3R-WS2 (space group R3m), sheet, 1 layer | PET-MAD-S 1.6+D3(BJ) (machine-learned potential) | formation energy -0.9 eV/atom
ilmenite-type calcium tin oxide | PBEsol+D3 | formation energy -2.4 eV/atom
GaAlP2 (space group P3m1) | DFT (PBEsol) (remark: doubtful: it includes the strain energy of another functional's geometry) | formation energy -0.5 eV/atom
ordered Sn0.3Ge0.4Si0.3 (space group Cm, #8) | DFT (PBEsol) (remark: doubtful: it includes the strain energy of another functional's geometry) | formation energy 0.1 eV/atom